formula & symmetry & theory & result \\
\hline
K4Pa3NpN8 & R-3m & r²SCAN shifted to the HSE06 gap & refractive index at 589 nm (across c) 2.61; refractive index at 589 nm (along c) 2.14 \\
orthorhombic PbCa₃Te₄ & Cmmm, #65 & r²SCAN+rVV10 shifted to the HSE06 gap & refractive index at 589 nm (along a) 3.01; refractive index at 589 nm (along b) 2.98; refractive index at 589 nm (along c) 3.03 \\
Rb4LaAc3S8 & R-3m & r²SCAN+rVV10 shifted to the HSE06 gap & refractive index at 589 nm (across c) 2.20; refractive index at 589 nm (along c) 2.09 \\
orthorhombic RaSiO₃ & P2₁2₁2₁, #19 & r²SCAN shifted to the HSE06 gap & refractive index at 589 nm (along a) 1.69; refractive index at 589 nm (along b) 1.70; refractive index at 589 nm (along c) 1.71 \\